Simulation summary

* monoclinic HfO2 (P21/c), Mg on Hf's site next to N on O's site, charge 0, spin 1/2, on the O site with 3 Hf at a mean 2.08 Å, about C1 symmetry, nucleus: Hf with 6 O at 2.04 to 2.27 Å and 1 N at 2.24 Å, 2.24 Å from the atom with the most spin: HSE (remark: the isotropic part lacks core polarization) A_iso(¹⁷⁷Hf) -22.9 MHz, ¹⁷⁷Hf dipolar HFC A_dip (A∥ = A_iso + 2A_dip) -0.85 MHz